Computed values

According to mBEEF, Cd substituting for Ag (11-fold site) in YAg6Al4 (space group P-6m2) (1 in 18) (remark: doubtful: it includes the strain energy of another functional's geometry) has a substitution energy of 0.32 eV.